DFT results

Crystal & Case & Method & Remark & Result \\
\hline
polar orthorhombic ZrO2 containing Sn on 3.12% of cation sites and uncompensated V_O on 3.12% of O sites & zero pressure, one Zr31SnO62 SQS & r2SCAN & not checked against measurements & a-axis lattice parameter 5.298 Å; b 5.068 Å; c lattice parameter 5.105 Å \\
cubic zinc-blende Al0.83Sc0.17N with 4.17% of the cations substituted by Lu & zero pressure, one Al38Sc8Lu2N48 SQS & r2SCAN & not checked against measurements & a-axis lattice parameter 4.485 Å \\
cubic zinc-blende Ga0.75Sc0.25N with 8.33% of the cations substituted by Al & zero pressure, one Ga32Sc12Al4N48 SQS & LDA & - & a-axis lattice parameter 4.534 Å \\
B1 MgO & pseudomorphic (001) layer, equibiaxial strain +1%, crystal symmetry I4/mmm, pseudocubic axis convention a ≤ b & LDA & not checked against measurements & cell length a 4.203 Å; lattice constant b 4.203 Å; unit cell parameter c 4.138 Å; V per formula unit 18.28 Å³ \\